At the DFT (PBEsol) level, the (0001) facet of Mn$_{3}$Ni in P6$_{3}$/mmc (3.9 Å thick) shows an electronic DOS in a window of about ±0.2 eV centered on the Fermi energy of 1.669 states/eV per atom.
According to DFT (PBEsol), SrAs in P-6m2 (remark: doubtful) has an electronic DOS in a window of about ±0.2 eV centered on the Fermi energy of 0.061 states/eV per atom.
According to HSE06 hybrid DFT, the (110) facet of CuAl$_{5}$ in Pmmm (4.5 Å thick) (remark: doubtful) has an electronic DOS in a window of about ±0.2 eV centered on the Fermi energy of 0.350 states/eV per atom.
According to r2SCAN+SOC, the (010) facet of Y$_{5}$S$_{6}$ in C2/m (5.8 Å thick) (remark: doubtful: the average over energy may be far from the value at the Fermi level itself, and can even change the other way) has an electronic DOS in a window of about ±0.2 eV centered on the Fermi energy of 0.395 states/eV per atom.